Simulation summary

Compound; Space group; Case; Functional; Remark; Result
Sc3GaO; P63/mmc, No. 194; neutral vacancy on the Ga sublattice (V(Ga)), calculated in a cell of 30 atoms; r2SCAN meta-GGA; -; "average nearest-neighbor outward relaxation at the defect site 0.047 Å; maximum displacement of a host atom from its unrelaxed position 0.068 Å"
Ir3Ni; -; (100) film, about 8 Å thick; DFT (PBEsol); -; "lattice constant a 3.743 Å; unit-cell edge length b 7.555 Å; avg. NN distance r_NN 2.572 Å; distance between the outermost atomic planes 5.505 Å"
Ta2NiSi2; C2/m; -; r2SCAN meta-GGA; -; cell volume per atom 13.9 Å³ per atom
Au7In6Sn2; R3; -; HSE06 hybrid DFT; doubtful: it relaxed to a cell whose proportions differ from the given one's by over 8%; density of states within about 0.4 eV of the Fermi energy 0.318 states/eV per atom
Cs2IrCl4Br2; I4/mmm, No. 139; (100) facet, 14.8 Å thick layer; N12; -; "density of states within about 0.2 eV of the Fermi energy 0.849 states/eV per atom; spin polarisation in the vicinity of the Fermi level -82.43 %; maximum spin magnetic moment on a single atom 0.618 μB"
Sr5Si4; -; (010) film, about 7 Å thick; mBEEF; -; density of states within about 0.2 eV of the Fermi energy 0.547 states/eV per atom
Ag7Al; Fm-3m, No. 225; Sn incorporated on the Al sublattice (Sn(Al)), 1 of 4 replaced; MACE-MPA-0 (machine-learned potential); -; energy of substitution 0.00 eV
Pt9CuIn2; P4/mmm, No. 123; neutral vacancy on the Pt sublattice (V(Pt)) (site 4 of 4), calculated in a cell of 24 atoms; DFT (PBEsol); -; "589 nm reflectivity 66.85 %; 589 nm refractive index 2.764; absorption index k at 589 nm 4.380; 193 nm refractive index 1.683; absorption index k at 193 nm 1.740"
Hf4C3S; P63/mmc, No. 194; neutral vacancy on the C sublattice (V(C)) (site 1 of 2), calculated in a cell of 48 atoms; r2SCAN meta-GGA; -; density of states within about 0.4 eV of the Fermi energy 0.271 states/eV per atom
TaNb3Se3S3; Pm, No. 6; -; LAK; doubtful: it includes the strain energy of another functional's geometry; formation energy from the elements -1.05 eV per atom
SrCuIn3; I4mm, No. 107; -; HSE06 hybrid DFT; -; theoretical VBM–CBM gap 0.00 eV
ScCuS2; P3m1; -; r2SCAN meta-GGA; -; "elastic tensor component C44 31.16 GPa; Poisson's ratio ν_H in the Hill approximation 0.304; aggregate compressional wave velocity V_P 6.068 km s⁻¹; polycrystalline transverse sound velocity 3.218 km s⁻¹; Debye temperature from elastic constants 407.8 K"